DFT results

crystal, system, method, remark, energy change on moving the solute from a substitutional site in bulk CoSi₂ to the segregation site [eV]
Ni substituting for Co at the Σ5 (310)[001] symmetric tilt grain boundary in fluorite CoSi2, "substituting for Co 1.2 Å from the boundary plane, one solute atom per 0.89 nm²", r²SCAN, not checked against measurements, 0.11
"Zn-for-Co substitution at the coincidence-site-lattice interface of CoSi₂(111) (Si-terminated) and TaN(0001) (WC-type, Ta-terminated)", "solute on the most open Co site, one per 0.86 nm², 7:12 cell match, 10.9° rotation, TaN strain -2.2% and -2.2%", r²SCAN, "not checked against measurements; an idealized interface, with no sites tried inside the TaN", -0.33